| formula | symmetry | case | theory | remark | result |
|---|---|---|---|---|---|
| BaIrRhCu | R3m | (11-20) surface plane, 6.5 Å film | PET-OMat-S (machine-learned potential) | - | surface energy per unit area 1.2 J m-2 |
| Zr3Co2PdAl3 | P-62m | (10-10) surface plane, 18.0 Å film | r2SCAN | - | avg. NN distance rNN 2.568 angstrom; z_max − z_min of the slab's atomic positions 16.73 angstrom; minimum interatomic distance 2.488 angstrom |
| Au3Ag2 | I4/mmm | - | HSE12 | - | electronic DOS in a window of about ±0.4 eV centered on the Fermi energy 0.202 states/eV per atom |
| Y8PSe4S3 | R-3m | neutral phosphorus on the selenium site (P_Se) (site 1 of 2), 32-atom cell | BEEF-vdW | - | electronic DOS in a window of about ±0.4 eV centered on the Fermi energy 0.400 states/eV per atom |
| Sc3Se2 | Pnma | substitutional zirconium on the scandium site (Zr_Sc) (site 2 of 3), 1 in 24 | PBEsol | - | substitution energy 0.4 eV |
| bismuth oxytelluride | I4/mmm | substitutional antimony on the bismuth site (Sb_Bi), 5.56% Sb | HSE06 | - | calculated maximum gap around the Fermi energy 0.590 eV; calculated occupied-unoccupied gap 0.590 eV |
| calcium monoaluminate | P21/m | substitutional molybdenum on the calcium site (Mo_Ca), 1 in 4 | HSE06 | doubtful: the result may have an error that comes from the set-up or the analysis | mean dopant–neighbour distance over the 7 closest atoms 2.468 angstrom |
| CaF2 | Pnma | Sc substituting for Ca, 1 in 8 | optB88-vdW | - | net spin magnetization integrated over the cell 1 μB; largest single-site spin moment (m_max) 0.773 μB |
| Ni3Se4O10Cl2 | C2/m | neutral oxygen vacancy (V_O) (site 1 of 3), 38-atom cell | PBEsol+DMFT | not the ground state | maximum dynamically screened moment of a d shell in the paramagnetic state 1.876 μB; largest unscreened (instantaneous) d-shell local moment 1.910 μB |
| YRu6P4 | P-6m2 | neutral phosphorus vacancy (V_P) (6-fold site), 33-atom cell | optB88-vdW | doubtful: the average over energy may be far from the value at the Fermi level itself, and can even change the other way | electronic DOS in a window of about ±0.4 eV centered on the Fermi energy 0.605 states/eV per atom |
| Ni2AuAgSn4 | C2/m | neutral tin vacancy (V_Sn) (next to 1 Ag, 2 Au and 3 Ni), 32-atom cell, from the pure elements | PBEsol | - | E_f 2.3 eV |
| BaSr3S4 | P63/mmc | - | PBEsol | - | cell volume per atom 28 Å3/atom |
| Rb2KTeH | P4/mmm | substitutional bismuth on the tellurium site (Bi_Te), 1 in 8 | PBEsol | - | net spin magnetization integrated over the cell 1 μB; largest single-site spin moment (m_max) 0.639 μB |
| HfZr2TiS6O2 | C2 | - | PBEsol | doubtful: the cell and its end members may not have kept one structure | mixing energy relative to HfZr2TiO8 and HfZr2TiS8 in the C222 structure 204.7 meV/atom |
| LaBiO3 | R-3 | (10-11) surface, 10.2 Å film | MS0 | - | valence band maximum below the vacuum level 5.7 eV |
| Sc3HfPd4 | R-3m | (11-20) surface, 4.6 Å film | HSE06 | doubtful: it includes the strain energy of another functional's geometry | surface energy per unit area 1.3 J m-2 |
| Mg2Ti3AlS8 | R-3m | - | r2SCAN+D3(BJ) | - | electronic DOS in a window of about ±0.4 eV centered on the Fermi energy 0.402 states/eV per atom; spin polarization around the Fermi energy 95.32 %; largest single-site spin moment (m_max) 0.841 μB |
| MgCu5 | C2/m | - | PBEsol | - | formation enthalpy 0.0 eV atom⁻¹ |
| Ba5Se4Te | Immm | (100) surface plane, 9.4 Å film | HSE06 | - | calculated Eg 2.6 eV |
| SrMg2PtGe | I4mm | neutral interstitial platinum (Pt_i), 25-atom cell, from the pure elements | HSE06 | doubtful: it includes the strain energy of another functional's geometry | E_f -0.1 eV |
| W2IrRh | I4/mmm | (100) surface plane, 5.8 Å film | r2SCAN+D3(BJ) | - | work function 4.7 eV |
| BiSF | P63mc | (11-20) surface plane, 8.1 Å film | r2SCAN+rVV10 | - | surface energy per unit area 0.6 J m-2 |
| VRuAg2 | P4/nmm | (101) surface plane, 8.6 Å film | r2SCAN | - | calculated Eg 0.0 eV |
| Cs4RhO4 | C2/m | (010) surface plane, 13.2 Å film | HSE06 | - | surface energy per unit area 0.4 J m-2 |